[r²SCAN] ScZr2Ga6 [P6/mmm]: average partial charge on scandium by Bader partitioning = 1.50 e, average partial charge on zirconium by Bader partitioning = 1.42 e, average partial charge on gallium by Bader partitioning = -0.72 e